Within r²SCAN-D4//ωB97X-D3(BJ), the gas-phase dissociative ionization e⁻ + SiCl2(SMe2) → SiCl(SMe2)⁺ + Cl + 2 e⁻ (remark: not checked against measurements) is found to have a thermochemical threshold energy at 0 K of 10.54 eV.